Simulation summary

Compound & System & Functional & Remark & Migration barrier along [1 0 0] [eV] \\
\hline
HfZrO4 & Cu migration by the interstitial mechanism, ordered ferroelectric, charge +2, unpaired electrons: 1 & r2SCAN & this method missed its lab check & 1.84 \\